Simulation summary

We ran HSE06 on a neutral native H interstitial in BeH2 in I-42d (48-atom supercell, Be-rich conditions) (remark: doubtful: it includes the strain energy of another functional's geometry) and found that its defect formation enthalpy ΔH_f is 2.97 eV.
We ran r2SCAN on a neutral Bi-site vacancy in tetragonal BiOBr (24-atom host supercell, chemical potentials taken from the elemental phases) (remark: doubtful: it includes the strain energy of another functional's geometry) and found that its defect formation enthalpy ΔH_f is 6.99 eV.